First-principles data

HfSi7 in Fm-3m / hybrid DFT (HSE06) / mean atomic volume 14.9 A^3/atom